| Compound | Symmetry | Case | Functional | Remark | Result |
|---|---|---|---|---|---|
| YB3O6 | Ibam | F on O's site, site 8j at 0.07 0.16 0 | r²SCAN with HSE06 band edges | - | zero phonon line (hole capture at charge -1) 4.12 eV; relaxation energy (hole capture at charge -1) 2.37 eV; mean phonon energy (hole capture at charge -1) 90 meV; lower bound on the Huang Rhys factor (hole capture at charge -1) 26.2; classical barrier to nonradiative capture (hole capture at charge -1) 0.32 eV; emission peak if radiative (hole capture at charge -1) 1.75 eV |
| wurtz-stannite AgCd2GaSe4 | Pmn21 | (110) surface, ending in Ag over Se | r²SCAN+rVV10 | - | outer atoms move out from slab middle (Ag) -0.67 Å |
| LaSeF (lanthanum fluoride selenide) | No. 194 | (0001) slab, a half-occupied layer of LaF termination above Se, from the bulk band edges | r²SCAN | - | electron affinity 2.2 eV |
| TlZnPO4 (thallium zinc phosphate) | No. 4 | (1 0 1) slab, O termination above Tl2O, from the bulk band edges | HSE06 | - | ionization energy 7.0 eV |
| CuHg2BS4 (1 0 0) surface | No. 82 | S termination above S | r²SCAN | - | tensile surface stress averaged over directions 0.3 N/m |
| TbFeO3 (terbium orthoferrite) | No. 62 | (0 0 1) slab, 2 O termination above O | r²SCAN+U | 4f levels left out | tensile surface stress averaged over directions 2.1 N/m |
| BiGaAl2O6 | C2/c | (100) surface, ending in AlO2 over O | r²SCAN | - | filled surface states above valence top 0.22 eV; tensile surface stress averaged over directions 1.4 N/m |
| Ti6CN2 (0 0 1) surface | No. 136 | Ti2N termination above Ti2C | r²SCAN | - | surface energy 2.9 J/m2 |
| CaF2 | Fm-3m | Na on Ca's site | HSE06 | further charges may be stable | zero phonon line (electron capture at charge 0) 8.23 eV; relaxation energy (electron capture at charge 0) 3.40 eV; mean phonon energy (electron capture at charge 0) 55 meV; lower bound on the Huang Rhys factor (electron capture at charge 0) 61.6; classical barrier to nonradiative capture (electron capture at charge 0) 1.72 eV; emission peak if radiative (electron capture at charge 0) 4.83 eV |
| Ba4TiN4 | P-1 | Si on N's site, site 2i at 0.08 0.64 0.14 | HSE06 | further charges may be stable | transition level above valence band (+2/+1) 0.66 eV; transition level below conduction band (+2/+1) 1.01 eV; transition level above valence band (+1/-1) 0.84 eV; transition level below conduction band (+1/-1) 0.84 eV |
| ilmenite zinc metastannate (0001) surface | - | Zn termination above 3 O | r²SCAN | - | tensile surface stress averaged over directions -2.0 N/m |
| InSb0.068N0.932 | No. 186 | randomly substituted solid solution | r²SCAN | - | volume 16 Å³/atom |
| wurtzite AlN | P63mc | B on Al's site next to Li on Al's site | r²SCAN | the host may rearrange around B_Al–Li_Al(+2); the host may rearrange around B_Al–Li_Al(+1) | transition level above valence band (+2/+1) -0.54 eV |
| Ge3TeSe2 | No. 156 | nitrogen at the tellurium position | HSE06 | - | transition level above valence band (0/-1) 0.00 eV; transition level below conduction band (0/-1) 0.69 eV |
| Mg4ZnSe5 | R3m | V on Mg's site, site 3a at 0 0 0.4 | r²SCAN+rVV10 with HSE06 band edges | - | zero phonon line (hole capture at charge 0) 1.82 eV; relaxation energy (hole capture at charge 0) 0.46 eV; mean phonon energy (hole capture at charge 0) 26 meV; lower bound on the Huang Rhys factor (hole capture at charge 0) 17.6; classical barrier to nonradiative capture (hole capture at charge 0) 1.00 eV; emission peak if radiative (hole capture at charge 0) 1.36 eV |
| ε-tricopper antimonide (0 1 1) surface | - | Sb termination above Cu | r²SCAN | - | work function 4.8 eV |
| MgZr2O5 (0 0 1) surface | No. 63 | a half-occupied layer of MgO termination above O, from the bulk band edges | HSE06 | - | electron affinity 1.1 eV |
| Ni2CoCl6 | No. 12 | - | r²SCAN+U+rVV10 | - | energy above hull 1 meV/atom; density 3.55 g/cm³ |
| Ce3Ga | Pm-3m | (111) surface, ending in Ce3Ga over Ce3Ga | r²SCAN | - | tensile surface stress averaged over directions 0.8 N/m |
| Ga2Si2O7 | P21/c | Sn on Ga's site, in the growth that favours it most | r²SCAN with HSE06 band edges | - | formation energy with Fermi level at valence band top (charge +1) -2.69 eV; formation energy with Fermi level at valence band top (charge 0) 1.74 eV; formation energy with Fermi level at valence band top (charge -1) 6.21 eV |
| Ta0.75Ti0.25Fe2 | No. 194 | randomly substituted solid solution | r²SCAN | - | mean sizes of spin moments in atomic spheres (Ta) 0.33 μB; mean sizes of spin moments in atomic spheres (Ti) 0.89 μB; mean sizes of spin moments in atomic spheres (Fe) 2.47 μB |
| CsF | - | F migration by the vacancy mechanism, rock-salt, charge +1 | r²SCAN | - | migration barrier (one hop, over the shortest distance, 4.25 Å) 0.47 eV |
| AgAlS0.75Te1.25 | No. 122 | randomly substituted solid solution | r²SCAN+rVV10 | - | formation energy -0.5 eV/atom |
| rock salt barium selenide | - | hole self-trapping | r²SCAN+rVV10 | no self-trapped carrier was found | trapping energy 0.00 eV |
| RhAu2Zn3 (1 0 1) surface | No. 123 | Zn termination above Au | r²SCAN | - | tensile surface stress averaged over directions 2.2 N/m |
| BaSeO3 (barium selenite) | No. 11 | (1 0 -1) slab, Se termination above 2 O, from the bulk band edges | r²SCAN | - | electron affinity 1.7 eV |
| ABW-type RbAlSiO4 | - | aluminum antisite on the silicon site, in the growth that favours it most | r²SCAN with HSE06 band edges | further charges may be stable | formation energy with Fermi level at valence band top (charge 0) 1.03 eV; formation energy with Fermi level at valence band top (charge -1) 3.41 eV |
| ZnBr2 (zinc bromide) | No. 142 | hydrogen interstitial defect | r²SCAN+rVV10 with HSE06 band edges | - | transition level above valence band (+1/-1) 2.55 eV; transition level below conduction band (+1/-1) 1.97 eV |
| Ba4B2ON4 | Cmce | B vacancy | HSE06 | - | transition level above valence band (0/-1) 3.01 eV; transition level below conduction band (0/-1) 1.00 eV; transition level above valence band (-1/-3) 3.13 eV; transition level below conduction band (-1/-3) 0.87 eV |
| Rb2LuSi4O10F | No. 11 | neutral fluorine vacancy defect, site 2e at 0.32 0.25 0.75, F-rich | r²SCAN | - | formation energy 6.9 eV |
| ZnAs2 (zinc diarsenide) | No. 14 | (0 0 1) slab, ZnAs termination above ZnAs and 2 As, from the bulk band edges | HSE06 | - | ionization energy 4.8 eV |
| NiHfF6 (1 0 0) surface | No. 225 | a half-occupied layer of F termination above NiHfF4 | r²SCAN+U | - | empty surface states below conduction bottom 0.98 eV; tensile surface stress averaged over directions 0.8 N/m |